Simulation summary

Calculations on Ta(NH)F4* → TaF4* + NH* on the N-terminated ε-TaN(10-11) surface with rev-vdW-DF2 (remark: this method puts whole depositions too far uphill) yield a reaction energy (each species adsorbed separately) of -0.40 eV.
Calculations on the initial uptake of Mo(CO)6 after the inhibitor hexafluoroacetylacetone (enol) (100 Pa; a layer with a one-molecule gap in each cell wherever it stays) on bare W(110) versus amorphous Si3N4 with 4.3 NH2 and 4.3 NH per nm² (precursor at 10 Pa) with transition-state theory on optB88-vdW//r²SCAN+rVV10 (no better than guessing on published processes) (remark: r2SCAN+rVV10 missed its lab check on sticking probabilities; first steps on ideal surfaces, not a film's selectivity; one patch of a glass that a learned potential made; the slab has a lower form; this approach missed its lab check on selectivity; uptake on W(110) may be too high) yield a log10 of the uptake rate on W(110) over that on Si3N4 (150 °C) of 11.7, a log10 of the uptake rate on W(110) over that on Si3N4 (250 °C) of 10.1 and a log10 of the uptake rate on W(110) over that on Si3N4 (350 °C) of 9.0.
With HSE, we obtain for a Ca dopant on an Al site (Ca_Al) in AlN (in its lowest form at each charge) (remark: not checked against measurements) a transition level above valence band (0/-1) of 1.02 eV, a pressure coefficient of the transition level's height above the valence band (0/-1) of 3 meV/GPa and a pressure coefficient of the transition level's depth below the conduction band (0/-1) of 41 meV/GPa.
With DD-r²SCAN, we obtain for a Rh dopant on a Si site (Rh_Si) in β-Si3N4 (net spin 3 μB at charge -2 and 2 μB at charge -3, in a metastable form at charge -3) (remark: one charge is never the lowest (negative U)) a mass-weighted displacement ΔQ between the charge states (-2/-3) of 2.86 amu^½ Å and a largest displacement of an atom between the charge states (-2/-3) of 0.25 Å.
With r²SCAN+rVV10, we obtain for rs-Al0.67Sc0.33N doped with 2.08 cation% Ca and 2.08 anion% O (stress-free, one quasi-random Al31Sc16CaN47O cell) (remark: this method missed its lab check) an energy relative to the wurtzite phase of 112.9 meV per formula unit.
Calculations on the reaction La-O + H2O → La-OH + H-O of one molecule with one La-O bond in La2Si2O7 with an amorphous structure (at one 2.64 Å bond picked as typical, with the attacked La bonded to 8 O, and the leaving O to 1 Si and 3 La at angles of 94°, 98° and 113° to the bond) with transition-state theory on r²SCAN+rVV10 (remark: not checked against measurements; a learned potential made the glass; other bonds change too; the search is unsure in glasses with a metal; the attacked bond doesn't fully break; a higher saddle may lie on the way; no tunnelling or back reaction) yield a log10 of the rate constant in s⁻¹ (once the molecule is beside the bond, 400 °C) of 3.7, a log10 of the rate per bond in s⁻¹ (in equilibrium with the gas at 1 bar, 400 °C) of 1.6, a log10 of the rate constant in s⁻¹ (once the molecule is beside the bond, 900 °C) of 7.9 and a log10 of the rate per bond in s⁻¹ (in equilibrium with the gas at 1 bar, 900 °C) of 3.0.
With r²SCAN-D4//ωB97X-D3(BJ), we obtain for the gas-phase dissociative electron attachment e⁻ + SiCl3(dmp) → SiCl3 + dmp⁻ (dmp: 3-dimethylaminopropyl) (remark: not checked against measurements) a thermochemical threshold energy at 0 K of 3.70 eV.
With rev-vdW-DF2, we obtain for CCCO* dissociation into C2* and CO* on Rh(211) a C-C distance in the transition state (breaking bond) of 1.87 Å, a magnitude of the transition state's imaginary frequency (rigid slab) of 474 cm-1, a net Bader charge on the adsorbate in the transition state of -0.67 e and a zero-point correction to the forward barrier of -0.05 eV.
With transition-state theory on ωB97M(2)//PBE0-D3(BJ), we obtain for the gas-phase reaction RuCp2 + H2 → RuCpH + CpH (remark: not checked against measurements; the saddle lies below the separated products; oxidative addition wasn't searched) a log10 of the rate per molecule in s⁻¹ under 100 Pa of the co-reactant (200 °C) of -31.3, a log10 of the rate per molecule in s⁻¹ under 100 Pa of the co-reactant (300 °C) of -23.9 and a log10 of the rate per molecule in s⁻¹ under 100 Pa of the co-reactant (400 °C) of -18.7.
Calculations on w-Ga0.75Sc0.25N:La with La at 8.33% of cation sites (stress-free, one quasi-random Ga32Sc12La4N48 cell, single domain) with GGA-PBEsol (remark: the same calculation in r2SCAN+rVV10 missed its lab check) yield a piezoelectric constant d33 of 15.0 pm/V, a piezoelectric constant d31 of -5.8 pm/V, a piezoelectric constant d15 of -6.0 pm/V and a piezoelectric constant d33,f of a clamped film (along c) of 8.98 pm/V.
With r²SCAN, we obtain for a substitutional chlorine defect (Cl_O) in a junction of orthorhombic Hf0.5Zr0.5O2 between two W(001) slabs (2.3 Å from the electrode's outer plane at interface 1, at a site bonded to 2 Hf + 1 W, 7.5×10¹³ per cm²) (remark: one site in one model; includes a wider rearrangement of the stack; only its sign was checked against measurements) a shift of the electron barrier (positive if the effective work function rises) of 0.18 eV.
With PBE0-D3(BJ), we obtain for gaseous WFCl5 a W-F distance (centre to ligand) of 1.850 Å, a shortest W-Cl distance (centre to ligand) of 2.268 Å, a longest W-Cl distance (centre to ligand) of 2.280 Å, an intrinsic atomic orbital charge on the central W of 1.53 e and a Bader charge on the central W of 2.78 e.